{"compound": "potassium barium magnesium hydride (K2Ba3Mg2H12)", "space_group": "R-3m, No. 166", "method": "r²SCAN", "theoretical min. direct gap [eV]": 2.08}
{"compound": "CsRbAg2PdTe3", "space_group": "Cmce, No. 64", "system": "(001) facet", "method": "RPBE", "remark": "relaxed again to a c axis 8% longer than its try's", "DFT-RPBE adsorption energy E_ads of O [eV]": 1.47}